[SevenNet-0 (machine-learned potential)] Sc6In2CN (space group P4/mmm): bulk modulus K = 98 GPa
[MACE-MPA-0 (machine-learned potential)] Ca3Al3Sn2SbO14 (space group P321): bulk modulus K = 92 GPa
[DFT (PBEsol)] intermetallic VPtAl (space group P63/mmc): bulk modulus K = 199 GPa
[DFT (PBEsol)] intermetallic Fe2Ni9Sn (space group P4/mmm): bulk modulus K = 208 GPa
[DFT (PBEsol)] intermetallic YNi4GaAl2 (space group R-3m): bulk modulus K = 128 GPa
[HSE06+D3] PdSe2Br6 (space group P-1): bulk modulus K = 8 GPa
[PET-OMat-S (machine-learned potential)] RuPdCo (space group P3m1): bulk modulus K = 195 GPa
[MACE-MPA-0 (machine-learned potential)] FeCo2Ge (space group P4/mmm): bulk modulus K = 202 GPa
[DFT (PBEsol)] Ti4Ge2SnPb (space group P2/m): bulk modulus K = 99 GPa
[vdW-DF2] magnesium rhodium sulfide MgRh2S4 (space group Fd-3m), on the lattice of MnRh2S4: bulk modulus K = 99 GPa
[SevenNet-l3i5 (machine-learned potential)] tantalum gold carbide Ta2Au2C (space group R-3m): bulk modulus K = 198 GPa
[rVV10] uranium silicide USi3 (space group Pm-3m): bulk modulus K = 123 GPa